First-principles data

When the aqueous cleavage of the Si-N bond of Si(NH2)3-NHSiH3 (a cluster model of silicon nitride) by H3PO4 with H3O⁺ (3 further explicit waters, etchant at 1 mol/L, its parts already together, associative path) is calculated with LC-ωPBE-D3(BJ)/SMD//B3LYP-D4 (remark: this method missed its lab check; probably overstates the barrier, as another protonated group would leave first; ωB97M-V's Si-N barriers are far below those from measured etch rates), the activation free energy at 25 °C (largest rise from the reactants or any earlier minimum) is 51.0 kJ mol⁻¹ and the log10 of the Eyring rate constant per bond (s⁻¹) at 25 °C and 1 M preassociated etchant is 3.9.